Compound  Case  Method  Remark  Result
SiGe (F-43m) with Be on 6.25% of the Si sites (1.5×10²¹ cm⁻³)  ordered alloy, periodic array of neutral dopants, at the undoped r2SCAN lattice, no spin-orbit coupling  LAK on r2SCAN geometries  not checked against measurements  M<sub>rms</sub>·V<sub>cell</sub> for dopant scattering of holes (q = 0.80 Å⁻¹, states 0.36 eV from E<sub>v</sub>) 120 eV Å³
γ-InSe:Cd (R3m) with 2% of In replaced by Cd (3.4 × 10^20 cm^-3)  bulk van der Waals crystal, ordered neutral dopants on the site next to 3 Se and 1 In in the layer's upper half along z, lattice fixed at undoped-host r2SCAN+rVV10 values, 3m site, without spin-orbit coupling  r2SCAN on r2SCAN+rVV10 geometries  not checked against measurements; another form is close in energy, and other methods may prefer it  M<sub>rms</sub>·V<sub>cell</sub> for dopant scattering of holes (q = 0.62 Å⁻¹, states 0.27 eV from E<sub>v</sub>) 100 eV Å³
ZnTe (F-43m) with Sb on 3.12% of the Te sites (5.6×10²⁰ cm⁻³)  periodic array of neutral dopants, at the undoped r2SCAN+rVV10 lattice, no spin-orbit coupling  LAK on r2SCAN geometries  not checked against measurements  M<sub>rms</sub>·V<sub>cell</sub> for dopant scattering of holes (q = 0.52 Å⁻¹, states 0.21 eV from E<sub>v</sub>) 130 eV Å³
bulk AlP (F-43m) in which 1.56% of the phosphorus sites are occupied by carbon (impurity density 3.8×10²⁰ cm⁻³)  without spin-orbit coupling, periodic arrangement of neutral dopant atoms, undoped bulk r2SCAN cell dimensions  TASK on r2SCAN geometries  not checked against measurements  M<sub>rms</sub>·V<sub>cell</sub> for dopant scattering of holes (q = 0.50 Å⁻¹, states 0.12 eV from E<sub>v</sub>) 11 eV Å³
Be-doped GaAlAs<sub>2</sub> (P-4m2, 1.4×10²¹ cm⁻³, 12.5% of Al sites substituted)  ordered alloy, neutral dopants in a periodic supercell, undoped r2SCAN lattice parameters, without SOC  r2SCAN  not checked against measurements  M<sub>rms</sub>·V<sub>cell</sub> for dopant scattering of holes (q = 0.78 Å⁻¹, states 0.23 eV from E<sub>v</sub>) 30 eV Å³
bulk AlP (F-43m) in which Be substitutes for 6.25% of the Al (N_Be = 1.5×10²¹ cm⁻³)  without spin-orbit coupling, periodic arrangement of neutral dopant atoms, undoped bulk r2SCAN cell dimensions  HSE06 on r2SCAN geometries  not checked against measurements  M<sub>rms</sub>·V<sub>cell</sub> for dopant scattering of holes (q = 0.81 Å⁻¹, states 0.16 eV from E<sub>v</sub>) 37 eV Å³
bulk BAs (F-43m) in which Cd substitutes for 6.25% of the B (N_Cd = 2.3×10²¹ cm⁻³)  without spin-orbit coupling, periodic arrangement of neutral dopant atoms, undoped bulk r2SCAN cell dimensions  TASK on r2SCAN geometries  not checked against measurements  M<sub>rms</sub>·V<sub>cell</sub> for dopant scattering of holes (q = 0.93 Å⁻¹, states 0.52 eV from E<sub>v</sub>) 180 eV Å³
ZnTe (F-43m) with Li on 6.25% of the Zn sites (1.1×10²¹ cm⁻³)  periodic array of neutral dopants, at the undoped r2SCAN+rVV10 lattice, no spin-orbit coupling  LAK on r2SCAN geometries  not checked against measurements  M<sub>rms</sub>·V<sub>cell</sub> for dopant scattering of holes (q = 0.73 Å⁻¹, states 0.23 eV from E<sub>v</sub>) 35 eV Å³
ZnTe (F-43m) with Li on 3.12% of the Zn sites (5.6×10²⁰ cm⁻³)  periodic array of neutral dopants, at the undoped r2SCAN+rVV10 lattice, no spin-orbit coupling  TASK on r2SCAN geometries  not checked against measurements  M<sub>rms</sub>·V<sub>cell</sub> for dopant scattering of holes (q = 0.52 Å⁻¹, states 0.21 eV from E<sub>v</sub>) 29 eV Å³
bulk SiGe (F-43m) in which Cd substitutes for 6.25% of the Ge (N_Cd = 1.5×10²¹ cm⁻³)  ordered alloy, neutral dopants in a periodic supercell, undoped r2SCAN lattice parameters, without SOC  r2SCAN  not checked against measurements  M<sub>rms</sub>·V<sub>cell</sub> for dopant scattering of holes (q = 0.80 Å⁻¹, states 0.36 eV from E<sub>v</sub>) 220 eV Å³
N-doped HfS<sub>2</sub> (P3̅m1), 5.56% N_S, 1.7×10²¹ cm⁻³  layered bulk crystal, periodic neutral dopants, pristine r2SCAN+rVV10 cell, no SOC  HSE06 on r2SCAN+rVV10 geometries  not checked against measurements  M<sub>rms</sub>·V<sub>cell</sub> for dopant scattering of holes (q = 0.76 Å⁻¹, states 0.24 eV from E<sub>v</sub>) 30 eV Å³
bulk InAs (F-43m) in which 3.12% of the indium sites are occupied by calcium (impurity density 5.6×10²⁰ cm⁻³)  periodically repeated neutral impurity, at the pure host's r2SCAN+rVV10 lattice constants, SOC not included  LAK on r2SCAN geometries  not checked against measurements  M<sub>rms</sub>·V<sub>cell</sub> for dopant scattering of holes (q = 0.52 Å⁻¹, states 0.24 eV from E<sub>v</sub>) 41 eV Å³
substitutional Ge_(1−x)Be_x (Fd-3m, x = 3.12%, [Be] = 1.4×10²¹ cm⁻³)  periodically repeated neutral dopants, lattice constants fixed at the undoped r2SCAN values, no SOC, L-point conduction band edge  r2SCAN  not checked against measurements  M<sub>rms</sub>·V<sub>cell</sub> for dopant scattering of holes (q = 0.78 Å⁻¹, states 0.40 eV from E<sub>v</sub>) 85 eV Å³
γ-InSe (R3m) with 6.25 at.% of the Se sublattice occupied by P (1.1×10^21 cm^-3)  bulk vdW solid, neutral dopant array, 3-fold In-coordinated site in the lower half of the layer (z), undoped-host lattice parameters from r2SCAN+rVV10, site point group 3m, SOC off  TASK on r2SCAN+rVV10 geometries  not checked against measurements; another form is close in energy, and other methods may prefer it  M<sub>rms</sub>·V<sub>cell</sub> for dopant scattering of holes (q = 0.37 Å⁻¹, states 0.61 eV from E<sub>v</sub>) 240 eV Å³
bulk ZnTe (F-43m) in which 3.12% of the zinc sites are occupied by copper (impurity density 5.6×10²⁰ cm⁻³)  periodically repeated neutral impurity, at the pure host's r2SCAN+rVV10 lattice constants, SOC not included  LAK on r2SCAN geometries  not checked against measurements  M<sub>rms</sub>·V<sub>cell</sub> for dopant scattering of holes (q = 0.52 Å⁻¹, states 0.21 eV from E<sub>v</sub>) 120 eV Å³
bulk ZnTe (F-43m) in which P substitutes for 6.25% of the Te (N_P = 1.1×10²¹ cm⁻³)  periodically repeated neutral impurity, at the pure host's r2SCAN+rVV10 lattice constants, SOC not included  HSE06 on r2SCAN geometries  not checked against measurements  M<sub>rms</sub>·V<sub>cell</sub> for dopant scattering of holes (q = 0.73 Å⁻¹, states 0.23 eV from E<sub>v</sub>) 30 eV Å³